Computed values

At the transition-state theory on ωB97M-V//r²SCAN+rVV10 with a CCSD(T) cluster correction level, the reaction O-SiMe3* + H → O-SiMe2(CH2)* + H2 (hydrogen abstraction by a radical; following O-H* + SiMe3(NMe2) → O-SiMe3* + HNMe2; the grafted Si is bonded to one O of the surface) on α-cristobalite SiO2(101) with 4.9 single silanols per nm² (1.63 nm² cell) (remark: not checked against measurements) shows a log10 r (r in s⁻¹ per free site), from the gas phase at 1 Torr and 100 °C of -0.4, a log10 r (r in s⁻¹ per free site), from the gas phase at 1 Torr and 200 °C of 0.8, a log10 r (r in s⁻¹ per free site), from the gas phase at 1 Torr and 300 °C of 1.6 and a log10 r (r in s⁻¹ per free site), from the gas phase at 1 Torr and 400 °C of 2.1.
At the transition-state theory on rev-vdW-DF2//r²SCAN+rVV10 level, the reaction Si3H8(g) → Si2H5* + SiH3* (dissociative adsorption) at two bonded surface atoms (bare Si and bare Si) on otherwise hydrogen-terminated Si(110) surface (1.25 nm² surface cell) (remark: r2SCAN+rVV10 missed its lab check on barriers; a lower path may exist) shows a log10 r (r in s⁻¹ per free site), from the gas phase at 1 Torr and 400 °C of 1.1, a log10 r (r in s⁻¹ per free site), from the gas phase at 1 Torr and 600 °C of 1.0, a log10 r (r in s⁻¹ per free site), from the gas phase at 1 Torr and 800 °C of 0.9, a log10 r (r in s⁻¹ per free site), from the gas phase at 1 Torr and 1000 °C of 0.9, a log10(k/s⁻¹) from the adsorbed state at 400 °C of 9.3 and a log10(k/s⁻¹) from the adsorbed state at 600 °C of 10.0.